Q: What does SevenNet-0 (machine-learned potential) give for TaWCN in P-6m2?
A: The E_form is -0.3 eV per atom.

Task: estimate the SevenNet-0 (machine-learned potential) result for Li2Hg2PSb in R3m (remark: doubtful: it relaxed to a cell whose proportions differ from the given one's by over 8%).
Answer: E_form -0.3 eV per atom

Q: What does DFT-HSE06 give for Sr2BiSbO6 in C2/m?
A: The E_form is -2.0 eV per atom.

Q: What does r2SCAN+rVV10 give for NiCo2Ge2 in P3m1?
A: The E_form is -0.1 eV per atom.

Task: estimate the optB86b-vdW result for HfZrSnSe6 in R3 (remark: doubtful: it includes the strain energy of another functional's geometry).
Answer: E_form -1.0 eV per atom

Task: estimate the DFT-r2SCAN result for In3Al2Ga2SbAs6 in Cm.
Answer: E_form -0.4 eV per atom

Task: estimate the PET-OMat-S (machine-learned potential) result for Lu2S2Te in P-3m1.
Answer: E_form -1.8 eV per atom

Q: What does AM05 give for CuSiAsS in R3m (remark: doubtful: it includes the strain energy of another functional's geometry)?
A: The E_form is -0.2 eV per atom.